Simulation summary

compound; symmetry; case; measured; theory; remark; result
layered rock-salt NaInO2; -; neutral vacant Na site, biaxial ε_∥ = +2.4%, (0001) plane in the ordered lattice's basis, cell size 28 atoms; -; DFT-PBE; -; "mean outward shift of the defect site's first shell of neighbours 0.087 Å; largest shift of a host atom 0.089 Å"
calcite-type VBO3; -; -; -; DFT-PBE; -; calculated band gap 0.00 eV
ScLaPd2Sb4; P4mm; -; -; DFT-PBE; -; volume 23.9 Å³/atom
(0001) alpha-Co surface; #194; 7.9 Å thin film; -; DFT-PBEsol; -; "mean distance to the nearest neighbour 2.383 Å; distance between the film's outermost nuclei 5.871 Å; shortest distance between two atoms 2.383 Å"
(11-20) ordered Cd0.5Hg0.5S surface; #160; 4.2 Å thin film; -; DFT-PBEsol; doubtful: it includes the strain energy of another functional's geometry; surface energy 0.26 J/m2
Mo; -; slab model of the (111) surface, ~13 Å thick, outermost Mo replaced by Nb; -; DFT-PBEsol; -; density of states within about 0.2 eV of the Fermi level 0.935 states/eV per atom
(001) CrB-type SrSi surface; #63; 16.2 Å thin film; -; PBE+rVV10L; -; work function 2.85 eV
AuAlSe2; #31; -; -; HSE06@PBE; -; calculated smallest direct gap 1.009 eV
(100) GeSc2Te4 surface; #119; 8.9 Å thin film; -; HSE03; -; ionization energy 4.96 eV
(0001) hcp Na surface; -; 9.3 Å thin film; bulk Na (bcc, Im-3m): band gap 0 eV (a metal, no gap); DFT-PBEsol; -; calculated band gap 0.00 eV
6R-CaSi2; #166; La incorporated on the Ca sublattice, substituted fraction x = 1/8; -; MACE-MPA-0 (machine-learned potential); -; substitution energy -0.39 eV
(110) B1 CdO surface; -; 9.9 Å thin film; CdO (Fm-3m): mean surface energy 0.5 J/m² (rough surface enthalpy from heat of dissolution of powder, heat of solution calorimetry); DFT (r2SCAN); -; surface energy 1.48 J/m2
(0001) beta-Ge3N4 surface; -; 6.2 Å thin film; -; DFT (r2SCAN); -; ionization energy 6.45 eV
W3MoS6Se2; Cm; -; -; hybrid DFT (HSE06); -; calculated band gap 1.41 eV
GeSiO4; P-421m; (100) surface, 8.6 Å film; -; DFT-PBEsol; -; electron affinity 5.45 eV
(110) TiTaRu2 surface; #123; 4.4 Å thin film; -; DFT-PBEsol; -; density of states within about 0.2 eV of the Fermi level 0.795 states/eV per atom